DFT results

## low-density amorphous InGaZnO4 (5.24 g/cm³), Ga atom (neighbours O at 1.84, 1.86 and 1.89 Å; H at 1.53 Å; nearest metal Zn at 2.85 Å; 1.53 Å from the defect) at an O vacancy holding one H (charge -1; as H on metal; the missing O was bonded to 2 In and 1 Ga; nearest metals In at 1.6 Å, In at 2.0 Å, In at 2.9 Å, In at 3.5 Å and Ga at 3.5 Å)
LAK on r²SCAN geometries results
remark: such values missed their lab check; a learned potential made the glass; metals trap two of the electrons, and in HSE06 such forms are almost never as stable as charge +1
nuclear quadrupole coupling constant C_Q of ⁷¹Ga: -26.9 MHz
EFG asymmetry parameter η: 0.09